Within HSE06//r2SCAN+rVV10, anatase TiO2(001), initially without adsorbates, modified by swapping 7.0 O per square nanometre for 2 Br apiece (surface unit cell of 1.28 nm²) (remark: a rebuilt layer, which a real surface needn't reach; the starting surface has a lower form) is found to have a valence band maximum of the slab's upper half relative to vacuum of -7.30 eV and a lowest unoccupied eigenvalue of the upper half of the slab, aligned to the vacuum level of -5.03 eV.

Co substituting for Ni at the Σ5 (210)[001] symmetric tilt grain boundary in fluorite NiSi2 (one solute atom per 1.30 nm²) was studied in PBEsol (remark: not checked against measurements; the cut leaves faces that lie above the crystal's plain ones), where its change in ideal work of separation per segregant atom, Rice-Wang thermodynamic model, segregant at its most favourable site on either fracture surface (negative if embrittling) equals 0.39 eV.

Within RPBE + harmonic transition-state theory on rescaled rev-vdW-DF2 geometries and vibrations, diffusion of F toward the bulk at the Al/Ir-terminated IrAl(110) surface (F overlayer of areal density 5.9 nm⁻² (3 atoms per cell), most weakly held atom penetrating from its optimal site on the surface to its optimal site no more than 2.15 Å beneath it, remainder left adsorbed) (remark: not checked against measurements; a whole plane shifted sideways, so it may depend on the slab's size; the saddle leads to a state with another adatom moved) is found to have a log₁₀[k(200 °C)/s⁻¹] of -44.5, a log₁₀[k(300 °C)/s⁻¹] of -34.7 and a log₁₀[k(400 °C)/s⁻¹] of -27.8.

The reaction Hf(hfac)2* + 2 F* → Hf vacancy + HfF2(hfac)2(g) at a top Hf atom (originally bonded to 6 F) on HfF4(-111) (1.78 nm² cell) was studied in HSE06-D3(BJ)//r2SCAN+rVV10 (remark: not checked against measurements), where its energy to desorb the etch product equals 3.14 eV.

NiGe [Pnma, No. 62] (MnP-type phase, cell edges b < a < c, stretched along [001] with zero transverse and shear stresses) was studied in r2SCAN, where its strain energy at 8.1% tensile strain equals 26.7 meV/atom, its strain energy at 8.5% tensile strain equals 28.5 meV/atom, its strain energy at 8.8% tensile strain equals 30.2 meV/atom, its strain energy at 9.1% tensile strain equals 31.9 meV/atom, its strain energy at 9.4% tensile strain equals 27.9 meV/atom and its strain energy at 10% tensile strain equals 28.5 meV/atom.

the gas-phase protolysis HfCl4 + HBr → HfBrCl3 + HCl was studied in ωB97X-D3(BJ), where its distance between the Hf and Cl atoms of the reacting bond in the first reactant equals 2.31 angstrom, its Mayer bond index for the Hf-Cl bond that reacts in the first reactant equals 1.17, its Hirshfeld charge of Hf in the first reactant equals 0.66 e, its second reactant's reacting H–Br bond length equals 1.42 angstrom and its second-reactant Mayer bond order for the H–Br bond that undergoes reaction equals 0.99.

Within PBE0-D3(BJ)//ωB97X-D3(BJ), the gas-phase dissociative ionization e⁻ + Pt(C2Me2)(CO)2 → Pt(CO)2⁺ + MeC≡CMe + 2 e⁻ (C2Me2: 2-butyne) (remark: not checked against measurements) is found to have a 0 K thermochemical threshold energy of 10.40 eV.

Within r2SCAN-D4//ωB97X-D3(BJ), the gas-phase dissociative ionization e⁻ + Co(CO)(NO)(NMe3) → Co(NO)(NMe3) + CO⁺ + 2 e⁻ (remark: not checked against measurements) is found to have a 0 K thermochemical threshold energy of 15.84 eV.

the gas-phase abstraction SiCl(CH3)3 + Br → SiCl(CH2)(CH3)2 + HBr was studied in transition-state theory with Eckart tunneling on r2SCAN-D4//ωB97X-D3(BJ) (remark: a lower saddle may exist), where its log10 of the bimolecular rate constant in cm³/(molecule·s) at 100 °C (high-pressure limit) equals -15.4, its log10 of the bimolecular rate constant in cm³/(molecule·s) at 200 °C (high-pressure limit) equals -14.5, its log10 of the bimolecular rate constant in cm³/(molecule·s) at 300 °C (high-pressure limit) equals -13.9 and its log10 of the bimolecular rate constant in cm³/(molecule·s) at 400 °C (high-pressure limit) equals -13.5.

Within HSE06 on r2SCAN+rVV10 geometries, an AbA CaC AbA CaC AbA BcB-stacked 6-layer WSe2 (stacking written from the bottom layer up, anion sites capitalized) (remark: not checked against measurements) is found to have a layer-resolved CBM weight (layer 5, numbered bottom to top) of 14 % and a layer-resolved CBM weight (layer 6, numbered bottom to top) of 3 %.

ZrO2 in the monoclinic P21/c phase, La substituting on 6.25% of cation sites and F on 3.12% of anion sites (σ = 0, single SQS configuration, Zr30La2O62F2) was studied in HSE06 on r2SCAN+rVV10 geometries (remark: not checked against measurements), where its E − E_Pca2_1 equals -42.3 meV per formula unit.

An O atom (bonded to 2 Ga and 1 Zn; 3.45 Å from the defect) at interstitial H (charge +1; as a hydroxyl; nearest metals Zn at 2.5 Å, Ga at 2.5 Å, Zn at 2.6 Å, Zn at 2.9 Å and Zn at 3.1 Å) in amorphous ternary oxide containing gallium and zinc in a mole ratio of 1 to 2 was studied in r2SCAN (remark: such values missed their lab check; a learned potential made the glass), where its oxygen-17 quadrupolar coupling C_Q equals 4.97 MHz and its electric field gradient asymmetry parameter equals 0.34.

Within r2SCAN with HSE06 band edges, interstitial carbon (C_i) in ordered ZnSe0.25S0.75 [P-43m, No. 215] (chemically ordered alloy) (remark: a lower state may be missing; the host's gap may be too narrow) is found to have a (2+/+) level relative to the valence band maximum of 0.39 eV, a (2+/+) level's depth below the conduction band minimum of 2.65 eV, a (+/0) level relative to the valence band maximum of 1.15 eV, a donor ionization energy (+/0) of 1.88 eV, an acceptor ionization energy (0/-) of 2.32 eV and a (0/-) level's depth below the conduction band minimum of 0.72 eV.

Zn-Zr co-doped h-BN-like AlN (16.7% Zn, 16.7% Zr of cation sites), constrained to be planar (ε_xx = ε_yy = +2% referred to the wurtzite phase's (0001) plane, one SQS realization, Al32Zn8Zr8N48) was studied in PBEsol (remark: not checked against measurements), where its unit-cell edge length a equals 3.290 angstrom and its lattice parameter c equals 4.511 angstrom.

The band of the O-H stretch of weakly hydrogen-bonded OH bonded to Si (the lower in wavenumber of 2 such; one mode per cell) at the reacting site before the step O-H* + Hf(NEtMe)4 → O-Hf(NEtMe)3* + HNEtMe on alpha-cristobalite SiO2 (101) surface carrying 4.9 × 10¹⁴ single silanols/cm² (1.6 nm² supercell) was studied in PBEsol, where its d_avg of the bonds involved in the stretching mode equals 0.984 angstrom.

Lanthanum substituting for hafnium neighboring tantalum substituting for hafnium (La_Hf–Ta_Hf) in ordered Hf0.5Zr0.5O2 [Pc, No. 7] (ordered alloy, lowest-energy configuration for each charge state) was studied in DD-r2SCAN (remark: not checked against measurements), where its trace of the relaxation volume tensor for q = -1, E_F at the VBM equals 13.5 Å³ and its defect relaxation volume in charge state -1 at E_F = E_CBM equals 11.4 Å³.